First-principles data

Si5Sn (space group R32) was studied in PBE+rVV10L (remark: doubtful: it includes the strain energy of another functional's geometry), where its ΔEf equals 0.41 eV/atom.
trigonal C₂MoNZr₂ (space group P3m1) was studied in r2SCAN, where its ΔEf equals -0.90 eV/atom.